First-principles data

[DD-PBE0 on HSE06 geometries] monoclinic ZrO2 [P21/c], Tc on Zr's site, charge +2, spin 1/2, about C1 symmetry, nucleus: O with 1 Tc at 2.15 Å, 3 Zr at 2.18 to 2.31 Å and 2 O at 2.38 to 2.44 Å, 2.15 Å from the atom with the most spin: ¹⁷O hyperfine coupling (A_xx + A_yy + A_zz)/3 = 2.11 MHz, ¹⁷O anisotropic hfi parameter (A∥ − a)/2 = 2.94 MHz, electric quadrupole interaction constant eQV_zz/h of O-17 = -4.06 MHz, atomic spin population (Voronoi partitioning) = -0.005 electrons
[HSE06 on r2SCAN geometries] a-InGaZnO (In:Ga:Zn = 2:3:1), O atom (bonded to 2 Ga and 1 Zn; 3.06 Å from the defect) at an O vacancy with one H 3.9 Å away (charge -1; as H on metal; the missing O was bonded to 1 In, 2 Ga and 1 Zn; the metals nearest to the vacant site are Zn at 1.5 Å, Ga at 1.8 Å, Ga at 2.1 Å, Zn at 2.6 Å and In at 3.6 Å) (remark: such values missed their lab check; a learned potential made the glass; metals trap two of the electrons, and in HSE06 such forms are almost never as stable as charge +1): ¹⁷O quadrupolar coupling constant C_Q = 5.33 MHz
[r2SCAN] L12 Al₃Sc Σ5 (310)[001] symmetric tilt boundary with W replacing Al, 0.95 solutes per nm² of boundary (remark: not checked against measurements): E_seg at the most stable site vs. the same site type in bulk Al₃Sc (negative if bound) = -1.50 eV
[LAK on r2SCAN geometries] SiGe:Be (F-43m, N_Be = 7.3×10²⁰ cm⁻³, 3.12% of Si sites), ordered alloy, periodic dopants in charge state q = 0, undoped lattice parameters from r2SCAN, w/o SOC (remark: not checked against measurements): conduction band energy at the L point with respect to the CBM in the pristine host = 0.451 eV, dopant-induced change in the L-valley offset from the conduction band edge = 0.010 eV
[HSE06] tetragonal rutile tin dioxide, Nb-N pair (Nb_Sn–N_O), lowest-energy structure taken separately for each charge (remark: the pair may not be bound; the supercell may bias an open shell's anisotropy; not checked against measurements): change in defect formation energy at -1.5% volumetric strain under hydrostatic deformation, charge state +1, Fermi level at the VBM = 19 meV, change in defect formation energy at +1.5% volumetric strain under hydrostatic deformation, charge state +1, Fermi level at the VBM = -19 meV, strain-induced shift in formation energy under -2% in-plane biaxial strain on (001), q = +1, E_F = E_VBM = 87 meV, strain-induced shift in formation energy under +2% in-plane biaxial strain on (001), q = +1, E_F = E_VBM = -93 meV, ΔE^f (q = +1, E_F = E_v, σ ∥ [100], ε = -1%) = 6 meV, ΔE^f (q = +1, E_F = E_v, σ ∥ [100], ε = +1%) = -12 meV
[r2SCAN] rhombohedral lanthanum aluminate [R3̄c], vacancy-N pair (V_Al–N_O), charge +1, C1 symmetry, local vibrational mode: the highest of 2, mainly a stretch of O-N: fraction of the mode's kinetic energy localized on the defect's N atom = 0.56, fraction of the mode's kinetic energy on one O atom 1.34 Å from the defect N atom = 0.34, fraction of the mode's kinetic energy on one O atom 1.38 Å from the defect N atom = 0.10, angle between the c axis and the displacement of the defect N atom = 32 degrees
[HSE06 ΔSCF on r2SCAN geometries] amorphous Ga-Zn-O with Ga:Zn = 1:2, Ga atom (with a share of the trapped electrons; neighbours O at 1.83, 1.89 and 1.96 Å; nearest metal Zn at 2.55 Å; 1.4 Å from the defect) at an O vacancy (charge 0; the missing O was bonded to 1 Ga and 3 Zn; nearest metals Ga at 1.4 Å, Zn at 1.6 Å, Zn at 2.2 Å, Zn at 2.3 Å and Zn at 3.2 Å) (remark: not checked against measurements; a learned potential made the glass): Ga 2p binding energy relative to the average for gallium in the defect-free film = -1.18 eV
[harmonic transition-state theory on r2SCAN+rVV10//rev-vdW-DF2] reaction Ru(chd)(CO)3* → Ru(CO)3* + chd* on Al-terminated RuAl(100) precovered with 6.2 CH3 per nm², 1.61 nm² cell, chd: 1,3-cyclohexadiene (remark: the same calculation in rev-vdW-DF2 missed its lab check on clean surfaces' barriers; DFT didn't follow the whole path; may be too fast, as any rise to the separated fragments isn't counted): log10(k_f/s⁻¹) at 200 °C = 1.5, log10(k_f/s⁻¹) at 300 °C = 3.5, log10(k_f/s⁻¹) at 400 °C = 4.9, log10 of the unblocked reaction probability per gas-surface encounter at 300 °C (no blocking by the layer) = -7.7
[HSE06 on r2SCAN geometries] amorphous In-Ga-O with In:Ga = 1:2, O atom (bonded to 2 In and 2 Ga; 4.00 Å from the defect) at interstitial H (charge +1; as a hydroxyl; nearest metals Ga at 2.4 Å, Ga at 2.5 Å, In at 2.5 Å, Ga at 2.6 Å and In at 2.8 Å) (remark: such values missed their lab check; a learned potential made the glass): ¹⁷O quadrupolar coupling constant C_Q = -2.65 MHz
[r2SCAN+rVV10] antipolar orthorhombic Pbca HfO₂ with a chromium cation fraction of 12.5% and a compensating oxygen-vacancy concentration of 3.12% of O sites, stress-free, Hf₂₈Cr₄O₆₂ SQS supercell, one configuration: effective coordination number around Cr = 5.7, mean bond length at Cr sites = 2.027 Å, effective coordination number around Hf = 6.6, mean bond length at Hf sites = 2.122 Å, effective coordination number around O = 3.4, mean bond length at O sites = 2.111 Å
[r2SCAN] Si dangling bond (backed by three C) with added SH near the interface of Al2O3 on 4H-SiC(0001), 0.9 Å inside 4H-SiC from interface 1, Al₂O₃/4H-SiC on the (0001) Si face (remark: one site in one model; the site was built around H, so may be tight; a lower structure may be missing; the passivant also bonds to other atoms; a nearby site is lower; a lower state of another sort isn't counted; its depth differs with its charge; not checked against measurements): passivation reaction energy (negative if exothermic) exchanging atoms with orthorhombic S8 and H2 molecules (Fermi level at mid-gap of 4H-SiC) = 0.08 eV, reaction energy of passivation by H₂S with 1/2 H₂ released (negative if exothermic), E_F at mid-gap of 4H-SiC = 0.36 eV
[r2SCAN] rhodium aluminide [Pm3̄m], I interstitial (Iᵢ), lowest-energy site, I coordinated by 2 Al and 4 Rh, host Al atoms pushed off their lattice sites, referenced to I2 gas (remark: not checked against measurements; the small cell strains the interstitial, raising its energy): dissolution energy neglecting zero-point vibrations = 12.53 eV, ZPE-corrected solution energy = 12.56 eV